Calculations on SrAg2Al (R-3m) with DFT-PBEsol yield an elastic constant C13 of 22.48 GPa, an elastic constant C33 of 63.13 GPa, an elastic constant C44 of 15.58 GPa, a Drude plasma energy (mean over directions) of 6.160 eV, a Drude plasma energy (in the basal plane) of 7.094 eV and a resistivity times mean free path, ρλ (mean over directions) of 11.31 10⁻¹⁶ Ω m². Calculations on K2SnMg2Te4 (C2/m) with DFT-r2SCAN yield a calculated smallest direct gap of 1.483 eV. With DFT-PBEsol, we obtain for cubic PdAuTi<sub>6</sub> (Pm-3, No. 200) a Poisson's ratio (Hill average) of 0.321, a longitudinal speed of sound in a polycrystal of 5.487 km/s, a transverse speed of sound in a polycrystal of 2.819 km/s and an elastic Debye temperature of 374.5 K. Calculations on tetragonal NiIrZrSi<sub>2</sub> (I-4m2, No. 119) with DFT-PBEsol yield an elastic constant C33 of 355.7 GPa, an elastic constant C44 of 93.26 GPa, a Poisson's ratio (Hill average) of 0.298, a longitudinal speed of sound in a polycrystal of 6.008 km/s, a transverse speed of sound in a polycrystal of 3.222 km/s and an elastic Debye temperature of 441.0 K. With SG4, we obtain for tetragonal AlAgSiTe<sub>4</sub> (I-4, No. 82) a calculated band gap of 0.8 eV. Calculations on hexagonal hafnium diboride (+1.5% (10-10) biaxial strain) with PET-MAD-S 1.6 (machine-learned potential) yield an energy relative to the unstrained cell of 6.540 meV/atom and a mean in-plane stress, positive in tension of 6.856 GPa. With PET-MAD-S 1.6 (machine-learned potential), we obtain for tetragonal Au<sub>3</sub>BaSi (I4mm, No. 107) an elastic constant C44 of 25.16 GPa, a Poisson's ratio (Hill average) of 0.357, a longitudinal speed of sound in a polycrystal of 3.117 km/s, a transverse speed of sound in a polycrystal of 1.471 km/s and an elastic Debye temperature of 173.9 K. With DFT-r2SCAN, we obtain for trigonal AlLa<sub>3</sub>S<sub>6</sub> (P3m1, No. 156) (remark: without LO-TO splitting) a top optical phonon of 367 cm⁻¹. Calculations on cubic boron monoarsenide ([110] axis strained uniaxially by +0.8%) with mBEEF yield an energy relative to the unstrained cell of 0.842 meV/atom and a uniaxial stress, positive in tension of 2.581 GPa. With DFT-HSE06, we obtain for Mg2ZnSe2Te (I-4m2) (on the lattice of Cd2ZnSe2Te) a calculated band gap of 2.3 eV. Calculations on β-SbO2 (C2/c) with AM05 yield a calculated band gap of 2.3 eV. When SbO2 (phase not stated) is measured, the optical gap is 2.95 eV (UV spectroscopy). Calculations on D022 niobium trialuminide with AM05 (remark: doubtful: it includes the strain energy of another functional's geometry) yield an energy of formation of -0.4 eV per atom. Calculations on monoclinic AlLaTe<sub>2</sub> (Pm, No. 6) ([001] axis strained uniaxially by -1.2%) with evGW@r2SCAN yield a calculated band gap of 0.9 eV. With DFT-r2SCAN, we obtain for RbLiCdO2 (C2/m) (+1% biaxial strain in the (001) plane) a static permittivity of 9. With HSE06+D3(BJ), we obtain for rhombohedral CdSrAsI (R-3m, No. 166) (+2% (0001) biaxial strain) a calculated smallest direct gap of 1.367 eV, an energy relative to the unstrained cell of 5.852 meV/atom and a mean in-plane stress, positive in tension of 1.476 GPa. Calculations on orthorhombic CuCsO (Cmcm, No. 63) with MS-PBEl yield a calculated smallest direct gap of 1.438 eV.